Formula & Symmetry & Case & Functional & Remark & Result \\
\hline
1T-TiTe2 & - & Co incorporated on the Ti sublattice (CoTi), site fraction 1/9 & PBEsol & doubtful: it includes the strain energy of another functional's geometry & substitution energy 2.33 eV \\
CoNi2(0001) slab & P-3m1 & t_film = 6.0 Å & PBEsol+DMFT & - & largest lasting moment of a d shell in the paramagnet 1.116 μB; largest instantaneous moment of a d shell 1.699 μB; mass enhancement of the quasiparticles 2.897 \\
Ba2Ti5O9 & P4/mmm & Sr incorporated on the Ba sublattice (SrBa), site fraction 1/4 & PET-OMAD-S (machine-learned potential) & - & substitution energy -0.10 eV \\
ZrAuZn2(110) slab & Fm-3m & t_film = 4.5 Å & TM & - & work function 4.09 eV \\
BaHOI & Pnma & Y substituting for Ba, 1 in 8 & r2SCAN+D3(BJ)-ATM & doubtful: differences from other cells or methods may come from unequal k-meshes, smearings or other settings & largest spin moment on one atom 0.220 μB \\
FeRh2Se4 & P-1 & Cu incorporated on the Fe sublattice (CuFe), site fraction 1/4 & MS-PBEl & doubtful: it includes the strain energy of another functional's geometry & substitution energy 0.05 eV \\
GaAl5P4As2 & P3m1 & - & PET-OMat-S (machine-learned potential) & - & formation energy -0.54 eV/atom \\
V2RhC(11-20) slab & R3m & t_film = 5.7 Å & r²SCAN & - & mean distance to the nearest neighbour 2.073 Å; distance between the film's outermost nuclei 4.477 Å; shortest distance between two atoms 1.938 Å \\